DFT results

| Crystal | Space group | System | Functional | Remark | Result | experiment |
|---|---|---|---|---|---|---|
| Zr4IrCu (101) | I422 | - | r2SCAN | - | E_surf 1.8 J m-2 | - |
| LaPtAl4 | Cmcm | - | r2SCAN+rVV10 | - | magnetic moment per atom 0.0 μ_B/atom | - |
| orthorhombic LuFeO3 (121) | - | - | r2SCAN | on (121), next to Fe, Lu and O | DFT-r2SCAN energy of side-by-side H2 dissociation products -0.73 eV | - |
| UB4 (221) | P4/mbm | - | r2SCAN+rVV10 | - | E_surf 2.4 J m-2 | - |
| La2GaTe (010) | Cmcm | - | r2SCAN | - | work function 3.5 eV | - |
| La7Cu16FeO32 | C2 | - | HSE06 | - | theoretical E_gap 1.7 eV | - |
| Rh4GaGe3 | R3 | - | r2SCAN | - | formation energy -0.5 eV per atom | - |
| YIn2Sn (221) | P4/mmm | - | r2SCAN | - | work function 3.9 eV | - |
| CaHgO2 (01-12) | R-3m | - | r2SCAN | - | semilocal EA 2.75 eV; ionisation energy I at the semilocal level 5.57 eV | - |
| Mg7ZnSb8F40 (1-11) | P1 | - | r2SCAN | - | E_surf 0.5 J m-2 | - |
| Sb3Se2 | C2/m | - | r2SCAN+D4 | - | crystal density 5.98 g/cm³; energy relative to competing phases 10 meV/atom | - |
| Cu17Sn2 | R-3m | (02-21) surface | r2SCAN | - | E_surf 1.3 J m-2 | - |
| γ-Mg2GeO4 | - | - | DD-RSH-CAM with spin-orbit coupling | - | theoretical E_gap 7.2 eV | Mg2GeO4 (spinel, Fd-3m): optical gap 5.1 eV (film, spectroscopic ellipsometry) |
| stannite Cu2HgGeS4 | I-42m | - | HSE06 | - | formation energy -0.4 eV per atom | - |
| Ba4Bi2O (100) | I4/mmm | atoms: as cut | r2SCAN+rVV10 | - | ionisation energy I at the semilocal level 3.34 eV; semilocal EA 2.49 eV | - |
| BiSb3Te6 | R3m | - | r2SCAN+D4 | - | elastic shear modulus 18 GPa; Young's modulus (Y) 45 GPa | Bi0.5Sb1.5Te3 (alloy, R-3m): shear modulus 21.1 GPa (initial sample before powdering, 4 mass% excess Te, ultrasonic), Young's modulus 54.5 GPa (initial sample before powdering, 4 mass% excess Te, ultrasonic) |
| Cs2HgTe | Fm-3m | V_Hg^{0} defect | r2SCAN+rVV10 | - | total magnetic moment difference (cell with one vacancy minus perfect cell) 0.00 μB | - |
| Cu2CdSiTe3S | Cm | - | the study of doping limits (r2SCAN+rVV10, against HSE06's band edges) | - | n-type Fermi-level pinning position below the conduction band edge 0.82 eV; p-type dopability limit above the valence band edge -0.21 eV; minimum of the electron and hole doping limits -0.21 eV | - |
| Mg2HgCdSe4 | I-42m | - | r2SCAN+rVV10 | - | elongation ratio of the Wulff shape 1; flatness of the Wulff construction 1.16; surface area fraction of the dominant form on the equilibrium crystal shape 52 %; area-averaged γ of the equilibrium crystal shape (ECS) 0.50 J m-2; E_form (5 nm NP) -0.843 eV per atom; particle sphericity from the Wulff construction 0.91 | - |
| Co4SnSb12 | Im-3 | - | r2SCAN+rVV10 | - | crystal density 7.98 g/cm³; energy relative to competing phases 71 meV/atom; energy of cohesion 3.39 eV per atom; density of states at the Fermi level 0.36 per eV per atom | - |
| Na2Cu(C3H2O3N3)4·6H2O | P-1 | - | r2SCAN+rVV10 | - | elastic shear modulus 12 GPa; Young's modulus (Y) 33 GPa | - |
| ordered ZnSe0.75S0.25 | P-43m | - | G0W0@r2SCAN | - | theoretical Eg,dir − Eg (G0W0, no excitonic effects) 0.00 eV | - |
| rhombohedral perovskite BiAlO3 | - | - | HSE06+D3 | - | formation energy -2.2 eV per atom | - |
| Bi24RhSb7Se48 | Cm | - | HSE06 | - | theoretical E_gap 1.2 eV | - |